Computed values

According to r²SCAN, Ti2V2Ir in I4/mmm, No. 139 has a field gradient Vzz (Ir) of -19.3 ×10²¹ V/m², a field gradient's asymmetry (Ir) of 0.08, a quadrupole coupling size (Ir) of 382 MHz and a highest NQR line (Ir) of 191 MHz.

At the r²SCAN level, La2Rh3IrSi4 in P-4m2, No. 115 shows a field gradient Vzz (Ir) of 7.13 ×10²¹ V/m² and a field gradient's asymmetry (Ir) of 0.00.

According to r²SCAN with HSE06 band edges, a native rubidium interstitial in NASICON-type rubidium zirconium phosphate (in the growth limit that most favours this defect) (remark: further charges may be stable) has a formation energy with Fermi level at valence band top (charge 0) of 2.36 eV.

At the r²SCAN level, HfIr6Ga5 in Immm, No. 71 shows a field gradient Vzz (Hf) of -5.55 ×10²¹ V/m², a quadrupole coupling size (Hf) of 452 MHz and a highest NQR line (Hf) of 94.6 MHz.

According to r²SCAN+rVV10, BaPtBi3 in Pmn2_1, No. 31 has a field gradient Vzz (Pt) of -6.92 ×10²¹ V/m² and a field gradient's asymmetry (Pt) of 0.25.

According to r²SCAN, CaRhPtGe2 in I-4m2 has a field gradient Vzz (Pt) of 0.22 ×10²¹ V/m² and a field gradient's asymmetry (Pt) of 0.00.

According to r²SCAN+SOC, CaCo3Ga2 in P6/mmm, No. 191 has a magnetic anisotropy constant of 0.30 MJ/m³ and a magnetic anisotropy energy of 0.057 meV per magnetic atom.

At the r²SCAN level, Ag2RhV2Se6 in P-1, No. 2 shows an electron mass (at 19° from a) of 1.6 m_e, an electron mass (at 13° from [1−10]) of 2.1 m_e and an electron mass (at 7° from the normal to the ab plane) of 6.0 m_e.